Calculated properties

- Ir(111)-(2×2)-O (θ = 1/4, fcc sites), surface Ir atom (bonded to 9 Ir, and to Br of the adsorbate; 1.2 Å below the adsorbate-free surface's top heavy atom) beside intact adsorbed HBr, adsorption density 0.98 nm⁻²: RPBE ΔSCF on r2SCAN+rVV10 geometries (remark: at best metastable, as a reacted form is lower) core-level Ir 4f7/2 binding energy (from the Fermi level, calibrated to one measured line) 60.35 eV, core-level Ir 4f7/2 binding-energy shift (relative to the substrate's own line) -0.46 eV